DFT results

With HISS, we obtain for O-site N near the a-Al₂O₃/a-InGa₃Zn₂O₈ interface (d = 0.2 Å from interface 1 into a-InGa₃Zn₂O₈, first shell 1 Al / 1 Ga / 1 Zn) (remark: one site in one model; the glass itself may hold the carrier; a nearby site is lower; a lower state of another sort isn't counted; includes a wider rearrangement of the stack; not converged with the cell's size; an unsure charge correction; its depth differs with its charge; the same calculation in HSE06 missed its lab check) a thermodynamic charge-state transition energy (+5/+4) measured from the valence band top of amorphous InGa₃Zn₂O₈ of 0.82 eV.

Calculations on interstitial O near the a-HfO₂/a-InGa₃Zn₂O₈ interface (a-HfO₂, 2.5 Å from interface 1, neighbours 2 Hf + 1 O at q = +2, 3 Hf + 1 Zn at q = -2) with TASK (remark: one site in one model; one charge is only metastable; the glass itself may hold the carrier; the defect moves or rebonds away from this site; its depth differs with its charge; the same calculation in HSE06 missed its lab check) yield a thermodynamic charge-state transition energy (+2/0) measured from the valence band top of amorphous InGa₃Zn₂O₈ of 0.37 eV.